DFT results

formula; space group; system; method; out-of-plane strain ε⊥ for the (001) orientation [%]
LuBi2O4Cl; P4/mmm; -0.5% biaxial strain in the (001) plane; DFT-PBE; 0.310
Zr2Al; I4/mcm; -1% biaxial strain in the (001) plane; DFT-r2SCAN; 0.918
CdZnS2; P-4m2; -4.5% biaxial strain in the (001) plane; DFT-PBE; 5.450
Ga2Al3As5; I-4m2; -0.8% biaxial strain in the (001) plane; DFT-PBE; 0.721
In2Ga3Sb5; I-4m2; +1.6% biaxial strain in the (001) plane; DFT-PBEsol; -1.607
Ruddlesden–Popper KLaTiO4; -; -0.8% biaxial strain in the (001) plane; DFT-r2SCAN; 0.958
BaSrHf2O6; P4/mmm; +3% biaxial strain in the (001) plane; DFT-PBEsol; -1.221
tetragonal BaFe2As2; -; -1.2% biaxial strain in the (001) plane; DFT-PBEsol; 1.683